Computed values

F$_6$TlU (R-3) | SevenNet-0 (machine-learned potential) | B$_0$ 14 GPa
Cd$_4$MnSe$_4$Te (I-4) | PBEsol | B$_0$ 50 GPa
RbPbBi (P63mc), on the lattice of RbSnBi | r2SCAN | B$_0$ 22 GPa
AgInSb (R3m) | PET-OMAD-S (machine-learned potential) | B$_0$ 57 GPa
PdSeSi (Pca2$_1$), on the lattice of PdSiS | PBEsol | B$_0$ 190 GPa
lead metatantalate (PbTa$_2$O$_6$) (P4/mmm) | PBEsol | B$_0$ 216 GPa
CaCsFeH$_6$Rb (P3m1) | PBEsol | B$_0$ 16 GPa
Ge$_{11}$SiSn$_2$ (R3m) | PET-MAD-S 1.6 (machine-learned potential) | B$_0$ 57 GPa
NiAl7 (I4/mmm) | PBEsol | B$_0$ 100 GPa
PS$_2$ (P-3m1) | r²SCAN+D3(BJ) | B$_0$ 50 GPa
Hf$_2$Mn (C2/m) | PBEsol | B$_0$ 134 GPa
B$_2$NP (Pmn2$_1$) | PET-OMAD-S (machine-learned potential) | B$_0$ 220 GPa
Au2Rb5KBr4 (C2/m, no. 12) | PBEsol | B$_0$ 13 GPa
Sr2CaIrS6 (P21/c) | PBEsol | B$_0$ 56 GPa
Sc8SnP6 (R-3), at 1.5 GPa | PBEsol | B$_0$ 63 GPa
S$_4$TiZr (C2/m) | r²SCAN+D3(BJ) | B$_0$ 41 GPa
CuIr$_3$La$_4$ (Pmm2) | PET-OMat-S (machine-learned potential) | B$_0$ 77 GPa
Al$_2$C$_2$CrNb$_3$ (P3m1) | SevenNet-0 (machine-learned potential) | B$_0$ 172 GPa
BiInCl6 (R-3) | PBEsol | B$_0$ 24 GPa
NbCu3 (Fm-3m) | PET-OMAD-S (machine-learned potential) | B$_0$ 165 GPa
CuHfIr$_2$ (P4/mmm) | PET-MAD-S 1.6 (machine-learned potential) | B$_0$ 236 GPa
GeIrTi (P-6m2) | HSE06 | B$_0$ 220 GPa
Br$_5$ClZr$_2$ (Amm2) | r²SCAN+D3(BJ) | B$_0$ 14 GPa
Na4BaAs2 (R-3m) | SevenNet-l3i5 (machine-learned potential) | B$_0$ 26 GPa
LiNiC2O6 (R-3) | PET-OMat-S (machine-learned potential) | B$_0$ 57 GPa
AgNi$_3$SbSn$_2$ (Cm) | MACE-MPA-0 (machine-learned potential) | B$_0$ 88 GPa
KZnSbBr2Cl4 (C2) | PBEsol | B$_0$ 16 GPa
InSr (R-3m), started as R-3m | PBEsol | B$_0$ 24 GPa
Ba$_2$PbSrTe$_4$ (P2/m), on the lattice of Ba2SrCaTe4 | PET-OMat-S (machine-learned potential) | B$_0$ 33 GPa
Zr2NbNi4Si4 (Imm2) | MACE-MPA-0 (machine-learned potential) | B$_0$ 174 GPa
GeHgSr$_2$ (Pm-3m) | PBEsol | B$_0$ 35 GPa
CaCl$_3$In (R3m) | PET-OMAD-S (machine-learned potential) | B$_0$ 21 GPa